Calculated properties

r2SCAN+U predicts that trigonal Ba3Bi2FeO9 (P-3m1) has a d_NN(Fe–O) of 2.02 Å, a d_NN(Bi–O) of 2.13 Å and a d_NN(Ba–O) of 2.94 Å.
r2SCAN+rVV10 gives Ge2S3 (Pnma) a d_NN(Ge–S) of 2.37 Å.
r2SCAN+rVV10 gives monoclinic B2S2O9 (C2) a d_NN(B–O) of 1.38 Å and a d_NN(S–O) of 1.41 Å.
r2SCAN meta-GGA predicts that TaSbO4 (Pnna) has a d_NN(Ta–O) of 1.89 Å and a d_NN(Sb–O) of 2.02 Å.
r2SCAN meta-GGA predicts that YF3 (Pm-3m) has a d_NN(Y–F) of 2.18 Å.
r2SCAN meta-GGA gives orthorhombic Ca2LaTaN4 (Pmn2_1) a d_NN(Ta–N) of 1.92 Å, a d_NN(Ca–N) of 2.29 Å and a d_NN(La–N) of 2.33 Å.
r2SCAN meta-GGA gives trigonal YScTeO6 (P-31c) a d_NN(Te–O) of 1.93 Å, a d_NN(Sc–O) of 2.10 Å and a d_NN(Y–O) of 2.31 Å.
r2SCAN meta-GGA predicts that cubic Sr2ScRuO6 (Fm-3m) has a d_NN(Ru–O) of 1.93 Å, a d_NN(Sc–O) of 2.06 Å and a d_NN(Sr–O) of 2.82 Å.